Nb3Ag5 (P4/nmm); r²SCAN; total magnetic moment per atom 0.00 μ_B/atom